Computed values

## pristine Ir(111), band of the rock of CH3 bonded to Al and Ir (the lower in wavenumber of 2 such; one mode per cell) at the reacting site before the step Cl* + AlMe2* → AlMe2Cl (earlier: AlMe2Cl monomer dissociates at its bond to Cl), 1.0 nm² surface cell
r2SCAN+rVV10 results
remark: not checked against measurements
IR intensity per cell with the field normal to the surface: 11 km/mol

## GeH4 adsorbed on a free monolayer of h-BN, coverage 0.74 per nm², intact
HSE06-D3//r2SCAN+rVV10 results
remark: not checked against measurements
adsorbate binding energy Eb (more negative = stronger binding): -0.25 eV

## amorphous In-Ga-Zn oxide (In:Ga:Zn = 2:3:1), O atom (bonded to 2 In and 1 Ga; 3.47 Å from the defect) at interstitial H (charge +1; as a hydroxyl; nearest metals Ga at 2.6 Å, Zn at 2.6 Å, In at 2.7 Å, In at 2.7 Å and In at 2.7 Å)
LAK on r2SCAN geometries results
remark: such values missed their lab check; a learned potential made the glass; the structure isn't a minimum in HSE06; includes a lasting rearrangement of the glass
C_Q(¹⁷O): 4.14 MHz

## amorphous In-Ga-Zn oxide (In:Ga:Zn = 1:2:1), Ga atom (neighbours O at 1.84, 1.85 and 1.87 Å; nearest metal Zn at 2.69 Å; 1.87 Å from the defect) with the most spin in its sphere at an O vacancy holding one H (charge 0; as H on metal; the missing O was bonded to 2 Ga and 1 Zn; nearest metals Zn at 1.7 Å, Ga at 1.9 Å, Ga at 1.9 Å, Ga at 3.1 Å and Zn at 3.3 Å)
r²SCAN results
remark: not checked against measurements; a learned potential made the glass; it may ionize in a larger cell; this method's Ga and In couplings were 30 to 70% too small in two measured radicals; the isotropic part lacks core polarization; this form is never the stable one in HSE06
a_iso for ⁶⁹Ga: 2092 MHz
principal ⁶⁹Ga hyperfine coupling constant of smallest magnitude: 2033 MHz
gallium-69 principal hyperfine parameter A of intermediate magnitude: 2035 MHz
largest-magnitude principal component of the gallium-69 hyperfine interaction: 2207 MHz

## amorphous InGaZnO_x (In/Ga/Zn molar ratio 1/4/1), Ga atom (bonded to 5 O; 3.88 Å from the defect) at an O vacancy holding one H (charge +1; as H on metal; the missing O was bonded to 1 In, 1 Ga and 2 Zn; nearest metals Zn at 1.9 Å, Zn at 1.9 Å, In at 2.2 Å, Ga at 2.5 Å and Ga at 3.6 Å)
r²SCAN results
remark: not checked against measurements; a learned potential made the glass; without the cell's charged background, about 0.2 eV higher per unit of positive charge; with the core hole its sign may differ
Ga 1s BE shift (initial state only) vs. mean Ga BE of the defect-free film: 0.27 eV
Ga 1s binding energy shift in the initial-state approximation, relative to the same atom without the defect: 0.14 eV

## H-terminated Si(100)-(2×1) (one H per dimer atom), gain peak (mostly the C-C stretch of CH bonded to two C and Ru; the higher in wavenumber of 2 such) in the infrared difference spectrum (after less before, reacting groups only, field normal to the surface, 20 cm-1 line width) of the step Si-H* + RuCp2 → Si-Ru(C5H5)* + CpH, 1.2 nm² surface cell
r2SCAN+rVV10 results
remark: not checked against measurements; the product may have lower forms
gain in integrated IR intensity per cell, taken as that of one line of matching height: 1.2 km/mol

## 4H-SiC, Mo on the Si site, 4H polytype, charge +1, spin 1/2, on the quasi-cubic site of Si, about Cs symmetry, nucleus: Mo with 4 C at 1.97 to 2.01 Å, part of the defect and with the most spin
DD-PBE0 on HSE06 geometries results
remark: not checked against measurements
⁹⁵Mo quadrupolar coupling constant CQ: -5.13 MHz

## adsorbed F atom on an isolated WSe2 monolayer (2H polytype) with both in-plane lattice constants expanded by 4%
HSE06 results
remark: not checked against measurements
binding energy of the free neutral atom to the sheet (positive if bound): 1.24 eV

## rhombohedral LaAlO3 (R-3c), Au on La's site
r2SCAN with HSE06 band edges results
remark: spin-orbit coupling matters here, and is left out; less sure for a partly filled d or f shell; r2SCAN misplaces the host's 4f levels; a lower state may be missing; the host's gap may be too narrow
trap level Et − Ev (0/-2): 1.74 eV
trap depth Ec − Et (0/-2): 3.58 eV

## N on O's site in amorphous Ga-Zn oxide (Ga:Zn = 2:1), at an O site originally bonded to Ga at 1.83 Å, Ga at 1.84 Å, Zn at 2.02 Å
r²SCAN results
remark: a learned potential made the glass; not checked against measurements, and a related check on crystals missed; a single hole may be bound too weakly; one site in one model
trap depth Ec − Et (+1/0): 1.82 eV
trap depth Ec − Et (0/-1): 0.40 eV
trap level Et − Ev (+1/0): 0.11 eV
trap level Et − Ev (0/-1): 1.54 eV

## amorphous InGaZnO4 of low density (5.53 g/cm³), O atom (neighbours Ga at 1.96 Å (which has 4 O), In at 2.21 Å (5 O), In at 2.21 Å (5 O), In at 2.23 Å (6 O)), defect-free, quenched sample 8, 1 eV broadening, energy scale calibrated to ZnO's measured peak
LAK with a full core hole on r2SCAN geometries results
remark: such values missed their lab check; a learned potential made the glass
rising-edge energy at 0.25 Mb in the O K-edge absorption spectrum: 531.91 eV
center of gravity of the O K-edge absorption from 528 to 548 eV: 538.38 eV
O K-edge NEXAFS peak position (1st of 4): 533.7 eV
photon energy of O K-edge absorption peak 2 of 4: 537.1 eV
O K-edge photoabsorption peak location (no. 3 of 4): 539.1 eV
E_peak (O K-edge XAS, peak 4 of 4): 546.5 eV

## bare amorphous HfO2, recoil ejection of O from the surface, kick along the outward normal to the O atom, which has 4 O-Hf bonds to the surface and lies 2.20 Å below the highest atom, 1.19 nm² cell at 0 K, one trajectory after a recoil of 11.48 eV
r2SCAN molecular dynamics results
remark: a learned potential made the glass
potential energy change ΔV at 4.64 fs along the trajectory: 0.83 eV
potential energy change ΔV at 9.56 fs along the trajectory: 2.58 eV
potential energy change ΔV at 14.14 fs along the trajectory: 4.46 eV
potential energy change ΔV at 20.7 fs along the trajectory: 6.68 eV
potential energy change ΔV at 28.84 fs along the trajectory: 7.96 eV
potential energy change ΔV at 36.77 fs along the trajectory: 8.72 eV

## oxidative attack of peracetic acid on the Ge–Si bond of GeH2F–SiH3 (a cluster mimicking SiGe) in aqueous medium, extra explicit H2O: 3, etchant: 1 mol/L, reaction type: multistep oxidation
ωB97M-V/C-PCM//B3LYP-D4 results
remark: this method missed its lab check; the change with temperature is unreliable; ωB97M-V's barriers for Ge and SiGe are far above those from measured etch rates
decadic logarithm of the Eyring–Polanyi rate per bond in s⁻¹ at 80 °C with etchant at 1 mol dm⁻³: -2.7

## conversion of adsorbed Ti(CH3)Cl3 and adsorbed AlH3 into adsorbed Ti(CH3)Cl2 and adsorbed AlH3Cl on Al-terminated Al3Ti(110)
r2SCAN+rVV10//rev-vdW-DF2 results
remark: this method puts whole depositions too far uphill; may include the slab's own magnetism
reaction energy at infinite separation of the adsorbed species: 0.10 eV

## Ta3B4 (Immm)
RPBE + Boltzmann transport results
remark: the same calculation in r2SCAN missed its lab check
a-axis phonon-limited resistivity at 673 K: 22.9 uOhm cm
electrical resistivity due to phonon scattering at 673 K, current along b: 29.7 uOhm cm
phonon-limited electrical resistivity along c at 673 K: 32.9 uOhm cm
ρph,avg at 673 K (average over directions): 27.8 uOhm cm

## perovskite GdScO3, (111) film at 0% biaxial strain, space group Pnma, pseudocubic axes a ≤ b ≤ c, single domain at 0 K and fixed strain
LDA results
remark: not checked against measurements; functionals give different space groups
out-of-plane εr between E = −1 and +1 MV/cm: 24.9
out-of-plane ΔP at 1 MV/cm: 2.12 μC/cm2
stored energy density at an out-of-plane field of 1 MV/cm: 1.06 J/cm³

## bare monoclinic-phase ZrO2 (-111) substrate, C atom (in C3H5O2; bonded to 2 H and 2 C) of reacted EtCOOH (split into C3H5O2 (on Zr) and H (on O)), adsorbate coverage of 0.75 per nm²
r2SCAN ΔSCF on r2SCAN+rVV10 geometries results
remark: its lab check passed, but had no case like this; other products may be lower
binding energy Eb of the carbon 1s level with respect to the vacuum level of the surface without adsorbates (calibrated to one measured line): 290.34 eV

## interstitial O near the interface of amorphous HfO2 on amorphous In3GaZn2O8, 1.0 Å into the amorphous HfO2 from interface 1, bonded to 2 Hf + 1 O + 1 Zn at charge +2, bonded to 1 Hf + 1 In + 1 Zn at charge -2
TASK results
remark: one site in one model; a metastable level in HSE06; the same calculation in HSE06 missed its lab check
trap energy ET − EV for the 0/-1 transition, with respect to the a-In3GaZn2O8 valence band: 0.65 eV

## CoSi2 (Fm-3m), (111) cleavage through a layer of substitutional Se on Si sites, fluorite-type structure, 2.05 Se per nm² (1 per 4 primitive surface cells), charge-neutral cell, cleaved between atomic planes 1.53 Å apart, Si-terminated on both sides, Se on the relaxed surface after cleavage
r²SCAN results
Bader charge on Se: -0.37 e
shortest Se-Co interatomic distance: 2.338 angstrom
Se height above the topmost host atom: 0.39 angstrom

## CH3(ads) on O-precovered Ru(0001) with an O areal density of 11.8 × 10^14 cm⁻², supercell area of 1.02 nm²
r2SCAN+rVV10//rev-vdW-DF2 results
remark: the same calculation in rev-vdW-DF2 missed its lab check on clean surfaces
adsorption energy ΔE_ads (exothermic negative): -1.52 eV
change in adsorption energy relative to the clean surface (positive = weaker binding): 0.94 eV

## ZnO(0001) (wurtzite, hydroxylated, 5.6 bridging OH/nm²), surface O atom (bonded to H and Zn, and to In of the adsorbate; donating an H bond to O; 0.6 Å above the adsorbate-free surface's top heavy atom) beside the adsorbed product of the step O-H* + In(NMe2)3 → O-In(NMe2)2* + HNMe2, adsorbate coverage of 0.92 per nm²
HSE06 ΔSCF on r2SCAN+rVV10 geometries results
remark: its lab check passed, but had no case like this; the slab has an unscreened polarization field; the slab's own field lowers the top's lines by roughly 0.2 eV against the substrate's; the product may have lower forms
binding energy Eb of the oxygen 1s level with respect to the vacuum level of the surface without adsorbates (calibrated to one measured line): 534.02 eV
O 1s BE shift from the substrate signal: 0.91 eV

## borophosphosilicate glass with three B and two P to 14 Si (modelled as Si28B6P4O75), reaction Si-O + H2S → Si-SH + H-O of one molecule with one Si-O bond, at one 1.62 Å bond picked as typical, with the attacked Si bonded to 4 O, and the leaving O to 2 Si at an angle of 143° to the bond
transition-state theory on r2SCAN+rVV10 results
remark: not checked against measurements; the glass is a bond-switching model; may be several orders of magnitude too high; rough, as the saddle's unstable mode wasn't resolved; no tunnelling or back reaction
log₁₀ k (k in s⁻¹, from the reactant complex, 25 °C): -17.7
log10 of the reaction rate per bond in s⁻¹ at 25 °C, in equilibrium with the gas at 1 bar: -32.9

## fluorine-passivated anatase TiO2(101), 5.2 terminal + 5.2 bridging F per nm², C atom (bonded to 3 H and C) of intact adsorbed EtOH, adsorbate coverage of 0.86 per nm²
HSE06 ΔSCF on r2SCAN+rVV10 geometries results
remark: its lab check passed, but had no case like this
binding energy Eb of the carbon 1s level with respect to the vacuum level of the surface without adsorbates (calibrated to one measured line): 291.31 eV

## β-Si3N4(0001) with 6.0 NH2/nm² and 6.0 NH/nm², band of the rock of NH2 bonded to Si (one mode per cell) at the reacting site after the step N-HfCl2(NH2)* + NH3 → N-HfCl(NH2)2* + HCl (earlier: HfCl4 binds at N-H and loses Cl as HCl, then NH3 replaces the grafted group's Cl with NH2, releasing HCl), 1.5 nm² surface cell
PBEsol results
remark: such values missed their lab check in r2SCAN+rVV10; the product may have lower forms; less sure, as it couples to atoms that were held
harmonic frequency: 921 cm^-1